Formula; Symmetry; Functional; Result
C₁₇H₁₈O; P1̄, triclinic; r2SCAN+rVV10; "mean Bader basin volume (C) 10.2 Å³; mean Bader basin volume (H) 6.6 Å³; mean Bader basin volume (O) 17.3 Å³"
K₂VTe₃; P1̄, triclinic; r2SCAN+rVV10; "mean Bader basin volume (K) 23.1 Å³; mean Bader basin volume (V) 13.3 Å³; mean Bader basin volume (Te) 53.4 Å³"
La3AgIn2; P-3m1; DFT-r2SCAN; "mean Bader basin volume (La) 26.2 Å³; mean Bader basin volume (Ag) 30.7 Å³; mean Bader basin volume (In) 36.1 Å³"
NaAg₂AcF₈; I422, tetragonal; DFT-r2SCAN; "mean Bader basin volume (Na) 8.6 Å³; mean Bader basin volume (Ag) 16.2 Å³; mean Bader basin volume (Ac) 20.8 Å³; mean Bader basin volume (F) 14.8 Å³"
RbKGeBr4; I4mm; r2SCAN+rVV10; "mean Bader basin volume (Rb) 30.2 Å³; mean Bader basin volume (K) 24.2 Å³; mean Bader basin volume (Ge) 16.3 Å³; mean Bader basin volume (Br) 41.3 Å³"
Y₂RhPt₅; Pbam, orthorhombic; DFT-r2SCAN; "mean Bader basin volume (Y) 12.2 Å³; mean Bader basin volume (Rh) 16.7 Å³; mean Bader basin volume (Pt) 19.0 Å³"
chalcopyrite CdGeP₂; I4̄2d, tetragonal; DFT-r2SCAN; "mean Bader basin volume (Cd) 21.2 Å³; mean Bader basin volume (Ge) 16.9 Å³; mean Bader basin volume (P) 25.9 Å³"
KLiInAs₂; C2/m, monoclinic; r2SCAN+rVV10; "mean Bader basin volume (K) 21.5 Å³; mean Bader basin volume (Li) 3.9 Å³; mean Bader basin volume (In) 24.3 Å³; mean Bader basin volume (As) 37.2 Å³"
Zr₄InSiC₂; P6̄m2, hexagonal; DFT-r2SCAN; "mean Bader basin volume (Zr) 14.0 Å³; mean Bader basin volume (In) 29.1 Å³; mean Bader basin volume (Si) 24.1 Å³; mean Bader basin volume (C) 14.7 Å³"
ZnInGaTe₂S₂; P1, triclinic; r2SCAN+rVV10; "mean Bader basin volume (Zn) 15.1 Å³; mean Bader basin volume (In) 21.3 Å³; mean Bader basin volume (Ga) 15.2 Å³; mean Bader basin volume (Te) 39.3 Å³; mean Bader basin volume (S) 29.9 Å³"
Ti₂FeB₂; P4/mbm, tetragonal; DFT-r2SCAN; "mean Bader basin volume (Ti) 8.6 Å³; mean Bader basin volume (Fe) 12.8 Å³; mean Bader basin volume (B) 10.6 Å³"
Dy2O2(CN2); P-3m1; DFT-r2SCAN; "mean Bader basin volume (Dy) 13.8 Å³; mean Bader basin volume (C) 7.5 Å³; mean Bader basin volume (O) 13.3 Å³; mean Bader basin volume (N) 17.6 Å³"
VMnFeSi; F4̄3m, cubic; DFT-r2SCAN; "mean Bader basin volume (V) 8.8 Å³; mean Bader basin volume (Mn) 11.0 Å³; mean Bader basin volume (Fe) 11.6 Å³; mean Bader basin volume (Si) 12.1 Å³"
In₂MoO₄(TeO₃)₂; P2₁/c, monoclinic; r2SCAN+rVV10; "mean Bader basin volume (In) 11.7 Å³; mean Bader basin volume (Mo) 9.9 Å³; mean Bader basin volume (Te) 15.7 Å³; mean Bader basin volume (O) 13.6 Å³"
Ca2MnO4; I41/acd; r2SCAN+U; "mean Bader basin volume (Ca) 11.5 Å³; mean Bader basin volume (Mn) 6.4 Å³; mean Bader basin volume (O) 12.8 Å³"
Ho₆FeSb₂; P6̄2m, hexagonal; r2SCAN+rVV10; "mean Bader basin volume (Ho) 20.9 Å³; mean Bader basin volume (Fe) 31.7 Å³; mean Bader basin volume (Sb) 38.9 Å³"
ZrCo₄Al; F4̄3m, cubic; DFT-r2SCAN; "mean Bader basin volume (Zr) 13.1 Å³; mean Bader basin volume (Co) 13.6 Å³; mean Bader basin volume (Al) 10.6 Å³"
MoFe₄Cu; F4̄3m, cubic; DFT-r2SCAN; "mean Bader basin volume (Mo) 15.3 Å³; mean Bader basin volume (Fe) 11.4 Å³; mean Bader basin volume (Cu) 12.5 Å³"
BaInGaF6; P3m1; DFT-r2SCAN; "mean Bader basin volume (Ba) 23.5 Å³; mean Bader basin volume (In) 23.2 Å³; mean Bader basin volume (Ga) 6.5 Å³; mean Bader basin volume (F) 13.5 Å³"
PbUTaS₆; P3̄1c, trigonal; r2SCAN+rVV10; "mean Bader basin volume (Pb) 24.4 Å³; mean Bader basin volume (U) 18.3 Å³; mean Bader basin volume (Ta) 12.0 Å³; mean Bader basin volume (S) 28.6 Å³"
Ag6Zn2Ga3; R-3m; DFT-r2SCAN; "mean Bader basin volume (Ag) 17.6 Å³; mean Bader basin volume (Zn) 14.3 Å³; mean Bader basin volume (Ga) 16.1 Å³"
Y2Mn3Si5; Cm; DFT-r2SCAN; "mean Bader basin volume (Y) 14.4 Å³; mean Bader basin volume (Mn) 13.3 Å³; mean Bader basin volume (Si) 17.7 Å³"
KAgTiTe₃; P2₁/m, monoclinic; r2SCAN+rVV10; "mean Bader basin volume (K) 21.6 Å³; mean Bader basin volume (Ag) 20.8 Å³; mean Bader basin volume (Ti) 11.3 Å³; mean Bader basin volume (Te) 39.7 Å³"
CuNi₂SbO₆; P1, triclinic; r2SCAN+U; "mean Bader basin volume (Cu) 9.1 Å³; mean Bader basin volume (Ni) 8.3 Å³; mean Bader basin volume (Sb) 9.3 Å³; mean Bader basin volume (O) 11.4 Å³"